DFT results

Task: estimate the r2SCAN result for Ga₂Se₂Te in I4₁md, tetragonal (-1.5% biaxial strain in the (001) plane).
Answer: hole conductivity effective mass (directional harmonic mean) 0.449 m₀, elastic strain energy 3.043 meV atom⁻¹ and mean in-plane stress σ∥ (positive = tensile) -1.053 GPa

Q: What does r2SCAN+SOC give for FeNa₂O₆Ru in R3̄, rhombohedral?
A: The magnetic moment is 0.48 μB per atom.

Task: estimate the r2SCAN result for CuFeNb₃ in Fmmm, orthorhombic.
Answer: cell volume per atom 15.9 A^3/atom

Task: estimate the r2SCAN result for LaLuH2O2S2 in Pm.
Answer: enthalpy of formation -2.25 eV atom⁻¹

Task: estimate the PBEsol result for MnFe3PtNi3 in Imm2.
Answer: cell volume per atom 11.5 A^3/atom

Q: What does PBEsol+D3 give for C₄H₈Cl₂N₈Zn in P2₁/c, monoclinic (at 1.5 GPa)?
A: The hole conductivity effective mass (directional harmonic mean) is 6.060 m₀.

Q: What does PBEsol give for α-O₄Sr₂V in I4/mmm, tetragonal (-1% biaxial strain in the (100) plane)?
A: The magnetic moment is 0.12 μB per atom.

Task: estimate the HSE12s result for CrNbPt₁₄ in P1̄, triclinic.
Answer: computed bandgap 0.00 eV

Q: What does LDA give for CuMgRuZn in Pmmm, orthorhombic (+3.6% biaxial strain in the (001) plane)?
A: The mean density of states in a window of roughly ±0.2 eV centred on EF is 0.525 states/eV per atom, the average vF is 3.733 10⁵ m/s, the elastic strain energy is 25.39 meV atom⁻¹ and the mean in-plane stress σ∥ (positive = tensile) is 7.961 GPa.

Q: What does TASK give for orthorhombic silicon disulfide (-4.5% biaxial strain in the (010) plane)?
A: The computed bandgap is 4.09 eV.

Task: estimate the r2SCAN result for Ba2MgMoO6 in Fm-3m (remark: doubtful: two programs disagree under PBEsol).
Answer: hole conductivity effective mass (directional harmonic mean) 1.730 m₀

Task: estimate the MACE-MPA-0 (machine-learned potential) result for CuGaTi2O6 in R3 (-2.4% biaxial strain in the (10-10) plane).
Answer: cell volume per atom 10.3 A^3/atom

Q: What does PET-MAD-S 1.6 (machine-learned potential) give for ordered Si₀.₅Ge₀.₁Sn₀.₄ in R3m, rhombohedral?
A: The minimum optical phonon frequency ω_min at the Γ point (imaginary modes negative) is 41.53 cm^-1.

Task: estimate the rev-vdW-DF2 result for ZrSnSe2Te2 in P-3m1 (+3% biaxial strain in the (0001) plane, other dimensions held).
Answer: mean density of states in a window of roughly ±0.2 eV centred on EF 0.323 states/eV per atom, elastic strain energy 15.52 meV atom⁻¹ and mean in-plane stress σ∥ (positive = tensile) 2.732 GPa

Task: estimate the HSE06 result for Cl₂LiO₄Sb₃ in Amm2, orthorhombic.
Answer: bulk modulus B 50 GPa

Q: What does PET-OMat-S (machine-learned potential) give for ordered Ga₀.₅Al₂.₅BN₄ in P3m1, trigonal?
A: The elastic constant C44 is 103.8 GPa, the ν_VRH is 0.310, the theoretical Vickers hardness (Hv, empirical model) is 13.76 GPa, the longitudinal sound velocity vl (polycrystalline) is 9.545 km/s, the vt (polycrystal) is 5.005 km/s and the ΘD (elastic) is 782.7 K.

Q: What does HSE06 give for Cu₂Ga₂O₅Se₂Sr₃ in I4/mmm, tetragonal (-0.5% uniaxial strain along [100])?
A: The computed minimum direct band gap is 1.090 eV.

Q: What does r2SCAN give for PtZn in Pmmn, orthorhombic?
A: The enthalpy of formation is -0.48 eV atom⁻¹.

Q: What does PET-OMAD-S (machine-learned potential) give for IrSiTi in Pnma, orthorhombic (at 10 GPa)?
A: The cell volume per atom is 13.7 A^3/atom.

Q: What does TASK give for AlRbS₂ in Immm, orthorhombic?
A: The hole conductivity effective mass (directional harmonic mean) is 1.519 m₀ and the median optical transition energy is 9.387 eV.

Q: What does MACE-MPA-0 (machine-learned potential) give for Ca₅Ga₄Sn in P4/mmm, tetragonal?
A: The G_VRH is 27.27 GPa, the modulus of elasticity (Hill average) is 65.09 GPa, the elastic constant C11 is 60.40 GPa, the elastic constant C12 is 19.13 GPa, the elastic constant C13 is 24.53 GPa and the elastic constant C33 is 61.92 GPa.

Q: What does MACE-MPA-0 (machine-learned potential) give for CrMoN₄Ti₂ in R3m, rhombohedral?
A: The enthalpy of formation is -1.05 eV atom⁻¹.

Q: What does r2SCAN give for Br₂CaI₂Rb₂ in I4/mmm, tetragonal (on the lattice of Rb2CaCl2I2)?
A: The computed minimum direct band gap is 4.703 eV.

Task: estimate the LDA result for C₄O₆ in P2₁/c, monoclinic (remark: doubtful).
Answer: hole conductivity effective mass (directional harmonic mean) 5.589 m₀

Task: estimate the MACE-MPA-0 (machine-learned potential) result for ordered Ge₁.₂₅Si₁.₇₅C in Pm, monoclinic.
Answer: cell volume per atom 15.6 A^3/atom

Q: What does WC give for HfLi₄S₄ in I4̄2m, tetragonal?
A: The minimum optical phonon frequency ω_min at the Γ point (imaginary modes negative) is 112.8 cm^-1.

Q: What does r2SCAN+rVV10 give for ordered CrSeCl₀.₅I₀.₅ in Pmm2, orthorhombic (+1% biaxial strain in the (001) plane)?
A: The magnetic moment is 1.00 μB per atom.

Q: What does AM05 give for Al₄Co₂Ir₃ in Pmmm, orthorhombic (spins up-up-down) (remark: doubtful)?
A: The total energy relative to the calculation initialised with parallel magnetic moments is 39.67 meV per Co atom.

Task: estimate the HSE06 result for BaO6Br2 in C2/c (remark: doubtful).
Answer: electron effective mass 1.23 m₀

Q: What does PET-OMAD-S (machine-learned potential) give for GeSi4C2 in R3m?
A: The cell volume per atom is 14.3 A^3/atom.

Task: estimate the r2SCAN result for Ba₃Bi₄Cu₂Mg₂ in P3̄m1, trigonal (+1% biaxial strain in the (0001) plane).
Answer: cell volume per atom 32.7 A^3/atom

Task: estimate the HSE06 result for AlCuSiTe₄ in I4̄, tetragonal (-3% biaxial strain in the (001) plane).
Answer: computed minimum direct band gap 2.126 eV